First-principles data

Compound & Space group & Theory & Remark & Result \\
\hline
gallium zirconium fluoride GaZrF$_{5}$ & P2$_{1}$/c, no. 14 & r2SCAN + spin-orbit coupling & - & spin splitting of the valence band 0.00 meV; spin-splitting coefficient α$_{VB}$ 0.00 eV Å; spin-splitting energy ΔE (CB) 0.00 meV; coefficient α of the linear-in-k spin splitting in the conduction band 0.00 eV Å \\
C$_{20}$H$_{28}$Br$_{2}$N$_{8}$ & P-1, no. 2 & r2SCAN + spin-orbit coupling & - & spin splitting of the valence band 0.00 meV; spin-splitting coefficient α$_{VB}$ 0.00 eV Å; spin-splitting energy ΔE (CB) 0.00 meV; coefficient α of the linear-in-k spin splitting in the conduction band 0.00 eV Å \\
CrPTe & P2$_{1}$3, no. 198 & DFT (r2SCAN) & - & bulk-to-shear modulus ratio 1.36; P-wave velocity V$_{P}$ 5.36 km/s; shear wave velocity 3.27 km/s; Debye-averaged speed of sound 3.61 km/s; Debye temp. 394 K; glass limit of κ$_{lat}$ 0.89 W/(m K) \\
Fr$_{2}$SiP$_{2}$ & Ibam, no. 72 & r2SCAN+rVV10 shifted to the HSE06 gap & - & long-wavelength refractive index 2.44; ε$_{∞}$ 5.95; index of refraction n for 589 nm light 2.71; long-wavelength refractive-index anisotropy 0.236; Δn at 589 nm 0.310; photon energy hν at the 1 per micron onset of direct absorption 2.35 eV \\
C$_{24}$H$_{24}$F$_{6}$PS$_{16}$ & P-1, no. 2 & r2SCAN+rVV10 & - & R at λ = 450 nm 15 %; R at λ = 550 nm 13 %; R at λ = 633 nm 11 %; R at λ = 650 nm 11 % \\
barium lead cadmium fluoride BaPbCd$_{2}$F$_{8}$ & I-4m2, no. 119 & DFT (r2SCAN) & - & average QTAIM charge of Ba 1.71 e; average QTAIM charge of Pb 1.62 e; average QTAIM charge of Cd 1.53 e; average QTAIM charge of F -0.80 e \\
Zr$_{2}$PS$_{2}$ & R-3m, no. 166 & r2SCAN+rVV10 & metallic, and in good metals electrons carry most of the heat & κ$_{e}$ at 300 K (Wiedemann–Franz, r2SCAN) 7.1 W/(m K); bulk-to-shear modulus ratio 1.65; P-wave velocity V$_{P}$ 4.63 km/s; shear wave velocity 2.68 km/s; Debye-averaged speed of sound 2.97 km/s; Debye temp. 321 K; glass limit of κ$_{lat}$ 0.73 W/(m K) \\
NaTi$_{2}$O$_{2}$(AsO$_{4}$) & C2/c, no. 15 & hybrid DFT (HSE06) & - & calculated band gap 4.3 eV \\
Na2NiPd2O6 & C2/m & r2SCAN+U & - & energy above the ground-state hull 0.0 meV per atom; density 5.38 g/cm^3 \\
K(NH$_{3}$)OH & C2/m, no. 12 & r2SCAN + spin-orbit coupling & - & spin splitting of the valence band 0.00 meV; spin-splitting coefficient α$_{VB}$ 0.00 eV Å; spin-splitting energy ΔE (CB) 0.00 meV; coefficient α of the linear-in-k spin splitting in the conduction band 0.00 eV Å \\
cobalt iron chromium oxide CoFeCrO$_{4}$ & P4$_{1}$22, no. 91 & hybrid DFT (HSE06) & - & largest sphere-integrated Fe moment magnitude 4.04 Bohr magnetons; largest sphere-integrated Co moment magnitude 2.49 Bohr magnetons; largest sphere-integrated Cr moment magnitude 2.48 Bohr magnetons; largest sphere-integrated O moment magnitude 0.16 Bohr magnetons \\
lanthanum silver silicide LaAg$_{6}$Si$_{2}$ & P4/mmm, no. 123 & DFT (r2SCAN) & - & σ$_{abs}$/V for a small spherical nanoparticle in water at λ = 400–700 nm 23 μm²/μm³; σ$_{abs}$/V for a small spherical nanoparticle in water at λ = 700–1350 nm 5.9 μm²/μm³ \\